First-principles data

* Li2Cu12Ni2Te15 in Pm: PBEsol calculated density 6.88 g cm⁻³, decomposition energy ΔEd (compound minus competing phases) 113 meV/atom, D(EF) 0.58 per eV per atom
* Ta2FeIrGeSb (101) surface in Pmn21, #31, without spin polarization: r2SCAN+rVV10 (remark: may be polar) specific surface energy 2.4 J/m^2
* GeSi7C8 in P63mc, (21-30) surface: r2SCAN (remark: may be polar) specific surface energy 3.0 J/m^2
* L21 Fe2TaGa: r2SCAN calculated density 11.30 g cm⁻³, cohesive energy per atom 5.18 eV atom⁻¹, D(EF) 0.399 per eV per atom
* TiGe3O8 in P21/c, #14: r2SCAN net magnetization 0.0 μB/atom
* Sc2SiAs (112) surface in I41/amd, #141: r2SCAN WF 4.0 eV
* Sr2SnGeO6 (121) surface in I4/m, #87: r2SCAN specific surface energy 1.2 J/m^2
* Zn4In2O7 in P63/mmc, #194: r2SCAN bulk modulus K 151 GPa
* MgCdPtO4 in Cc, #9: derived from HSE06, and from the study of doping limits (r2SCAN, against HSE06's band edges) energy difference between the n-type and p-type doping limits 0.86 eV
* LaNiPdP2 in P4/nmm, #129: r2SCAN calculated bandgap 0.0 eV
* SiO2 in Ibam, interstitial Cu: the study of a defect (r2SCAN, against HSE06's band edges) defect formation energy E_f (EF at midgap, most favorable chemical potentials) 2.26 eV, copper interstitial defect formation energy relative to the pure element, with the Fermi level at midgap 2.26 eV
* Ni3Ga2Al2 in I4/mmm, #139: r2SCAN modulus of elasticity in shear 45 GPa, Young's modulus E 122 GPa